DFT results

rutile GeO2 [P42/mnm] was studied in rigid-ion Morse (force field), where its B0 equals 282 GPa. In the lab, GeO2 (P42/mnm) shows a bulk modulus of 265 GPa (rutile).